Computed values

- ordered PtSSe0.5Te0.5 [P3m1]: r²SCAN density of states within about 0.4 eV of the Fermi level 0.520 states/eV per atom